Compound; Case; Method; Remark; Δφ_Bn, doped minus clean interface [eV]
gallium replacing silicon at the interface between type-B CoSi2(111) and Si(111); 1.95×10¹⁴ per cm²; r²SCAN; "an idealized interface; this method failed its lab check"; 0.05
aluminum replacing silicon at the sevenfold interface between CoSi2(001) and Si(001); 1.69×10¹⁴ per cm²; r²SCAN; "another sort of site lies lower; an idealized interface; this method failed its lab check"; 0.02
S in place of N at the interface of HfN(111) on GaN(0001); 2.85×10¹⁴ per cm²; HSE06; "carriers limit the shift; includes band bending; a lone dopant may differ; an idealized interface; the same calculation in r2SCAN failed its lab check on Si and Ge"; -0.19
Co in place of Ni at the interface of NiSi2(111) on Si(111), type B; 1.95×10¹⁴ per cm²; r²SCAN; "the Fermi level reaches a band edge; an idealized interface; this method failed its lab check"; 0.05
interstitial Cl at the PtSi(001)/Si(001) interface; 0.84×10¹⁴ per cm²; r²SCAN; "another sort of site lies lower; the Fermi level reaches a band edge; an idealized interface; this method failed its lab check"; -0.06
(212)-oriented NiSi contact on (001)-oriented silicon, with phosphorus substituted for silicon at the interface; 1.69×10¹⁴ per cm²; HSE06; "a nearly equal site gives another shift; an idealized interface; the same calculation in r2SCAN failed its lab check"; -0.18
Bi in place of Si at the interface of MoSi2(001) on Si(110); 0.8×10¹⁴ per cm²; r²SCAN; "an idealized interface; this method failed its lab check"; -0.12
(100)-oriented NiSi contact on (111)-oriented silicon, with indium substituted for silicon at the interface; 0.65×10¹⁴ per cm²; r²SCAN; "an idealized interface; this method failed its lab check"; 0.02
Zn in place of Ga at the interface of HfN(111) on GaN(0001); 2.85×10¹⁴ per cm²; HSE06; "another sort of site lies lower; a lone dopant may differ; an idealized interface; the same calculation in r2SCAN failed its lab check on Si and Ge"; 1.21
In in place of Si at the interface of ZrSi2(010) on Si(001); 1.69×10¹⁴ per cm²; r²SCAN; "an idealized interface; this method failed its lab check"; 0.06
Si substituting for Ge at the NiGe(001)/Ge(001) interface; 1.03×10¹⁴ per cm²; HSE06; "the Fermi level reaches a band edge; a coarse k-mesh; an idealized interface; the same calculation in r2SCAN failed its lab check"; -0.01
Se in place of Si at the interface of NiSi(001) on Si(001); 1.12×10¹⁴ per cm²; r²SCAN; "a nearly equal site gives another shift; an idealized interface; this method failed its lab check"; -0.13
Cl as an interstitial at the interface of Mo(110) on 4H-SiC(0001); 1.22×10¹⁴ per cm²; r²SCAN; "another sort of site lies lower; an idealized interface; this method failed its lab check on Si and Ge"; -0.33
CoSi2(001)/Si0.5Ge0.5(001) heterojunction with Pd replacing Co at the interface; 0.81×10¹⁴ per cm²; r²SCAN; "an idealized interface; this method failed its lab check"; -0.06
W substituting for Ni at the NiGe(101)/Ge(111) interface; 1.79×10¹⁴ per cm²; HSE06; "a coarse k-mesh; an idealized interface; the same calculation in r2SCAN failed its lab check"; 0.13
B-for-Ge/Si substitution at the NiSi0.5Ge0.5(10-1)/Si0.5Ge0.5(111) heterointerface; 1.88×10¹⁴ per cm²; HSE06; "the Fermi level reaches a band edge; an idealized interface; the same calculation in r2SCAN failed its lab check"; 0.48
(001)-oriented IrSi contact on (111)-oriented silicon, with aluminum substituted for silicon at the interface; 1.3×10¹⁴ per cm²; HSE06; "another sort of site lies lower; an idealized interface; the same calculation in r2SCAN failed its lab check"; -0.19
S substituting for As at the Pt(001)/GaAs(001) interface; 0.78×10¹⁴ per cm²; r²SCAN; "an idealized interface; this method failed its lab check on Si and Ge"; -0.04
P substituting for Si at the TiN(111)/Si(111) interface; 1.95×10¹⁴ per cm²; HSE06; "an idealized interface; the same calculation in r2SCAN failed its lab check"; -0.07
C in place of As at the interface of ErAs(001) on GaAs(001), ending in As; 1.56×10¹⁴ per cm²; r²SCAN; "the Fermi level reaches a band edge; an idealized interface; this method failed its lab check on Si and Ge"; -0.02
TiN(001)/In0.5Ga0.5As(001) heterojunction with Sb replacing As at the interface; 1.44×10¹⁴ per cm²; r²SCAN; "the Fermi level reaches a band edge; an idealized interface; this method failed its lab check on Si and Ge"; 0.05
interstitial chlorine segregated at the ZrSi2(010)/Si(001) interface; 1.69×10¹⁴ per cm²; HSE06; "another sort of site lies lower; a lone dopant may differ; an idealized interface; the same calculation in r2SCAN failed its lab check"; 0.13
Sb in place of Ge at the interface of NiGe(101) on Ge(111); 1.79×10¹⁴ per cm²; HSE06; "a coarse k-mesh; an idealized interface; the same calculation in r2SCAN failed its lab check"; 0.08
Mg in place of Ga at the interface of TiN(111) on GaN(10-10); 0.76×10¹⁴ per cm²; r²SCAN; "an idealized interface; this method failed its lab check on Si and Ge"; 0.20
germanium replacing silicon at the interface between CoSi2(001) and Si(001), with half a layer of cobalt; 0.84×10¹⁴ per cm²; r²SCAN; "an idealized interface; this method failed its lab check"; 0.00
(001)-oriented PdGe contact on (111)-oriented germanium, with boron substituted for germanium at the interface; 1.2×10¹⁴ per cm²; HSE06; "a coarse k-mesh; an idealized interface; the same calculation in r2SCAN failed its lab check"; 0.15
Si in place of Ga at the interface of Al(001) on GaAs(001), ending in As; 1.56×10¹⁴ per cm²; HSE06; "an idealized interface; the same calculation in r2SCAN failed its lab check on Si and Ge"; -0.56
C in place of Si at the interface of CoSi2(001) on Si(001), with half a plane of Co; 1.69×10¹⁴ per cm²; HSE06; "another sort of site lies lower; a lone dopant may differ; an idealized interface; the same calculation in r2SCAN failed its lab check"; -0.01
Te substituting for As at the Au(001)/GaAs(001) interface; 1.56×10¹⁴ per cm²; r²SCAN; "a lone dopant may differ; an idealized interface; this method failed its lab check on Si and Ge"; -0.31
C54-TiSi2(311) contact on Si(111) with N_Si at the interface; 1.3×10¹⁴ per cm²; HSE06; "another sort of site lies lower; an idealized interface; the same calculation in r2SCAN failed its lab check"; -0.05
TiN(111)/4H-SiC(0001) interface with interstitial chlorine; 3.05×10¹⁴ per cm²; r²SCAN; "a lone dopant may differ; an idealized interface; this method failed its lab check on Si and Ge"; -1.06
interstitial chlorine segregated at the MoSi2(110)/Si(111) interface; 1.95×10¹⁴ per cm²; r²SCAN; "another sort of site lies lower; a nearly equal site gives another shift; a lone dopant may differ; an idealized interface; this method failed its lab check"; 0.09